Ni(111) (clean surface), ordered monolayer of the phosphonic acid C8H19O3P (R-PO(OH)2 → RPO3* + H2, R = octyl), Γ = 4.81 molecules nm⁻², 1/cell by r2SCAN+rVV10 on rev-vdW-DF2 geometries (remark: not checked against measurements; uncertain by about 0.2 μB) → adsorbate-induced shift in the spin moment of the FM slab 0.1 μB per molecule